DFT-PBEsol gives a neutral Si-on-As antisite in chalcopyrite MgSiAs2 (I-42d) (32-atom cell) a net spin magnetic moment per cell of 0.998 Bohr magnetons and a maximum local spin moment of 0.170 Bohr magnetons.

DFT (LDA) gives Si5C2Ge2Sn (R3m) an E_f of 0.47 eV atom⁻¹.

RPBE+D3 predicts that a two-dimensional crystal of In₂SeS (R3m, no. 160) (4 layers) (remark: doubtful) has an ionization potential of 5.86 eV.

PBE0+D3(BJ) predicts that a (010) slab of Na₃Ag₂Cl₅ (Immm, no. 71) (11.0 Å film) has an electron affinity (EA) of 2.09 eV.